HSE06 predicts that a Mo substitutional on Ta (MoTa) (site 3 of 4) in TaW [P$\bar{1}$, #2] (1 out of 16) has a near-Fermi-level density of states (DOS, window half-width ≈ 0.4 eV) of 0.559 states/eV per atom.

HSE03 predicts that Mg2ScTi3S8 [R-3m] has a near-Fermi-level density of states (DOS, window half-width ≈ 0.4 eV) of 0.443 states/eV per atom.

LDA predicts that Ni$_7$Sn [Fm$\bar{3}$m, #225] has a near-Fermi-level density of states (DOS, window half-width ≈ 0.4 eV) of 1.475 states/eV per atom, a spin polarization near the Fermi level of -28.22 % and a largest local spin magnetic moment μ$_{spin}$ of 0.460 Bohr magnetons.

GGA-PBEsol predicts that SrZn$_3$Ga [I4mm, #107] has a near-Fermi-level density of states (DOS, window half-width ≈ 0.4 eV) of 0.439 states/eV per atom.